Simulation summary

Crystal & Space group & Theory & Remark & Energy of mixing from PdTe2 and HfTe2 in the P-3m1 structure [meV/atom] \\
\hline
Hf2PdTe6 & R-3 & WC & doubtful: it includes the strain energy of another functional's geometry & 82.05 \\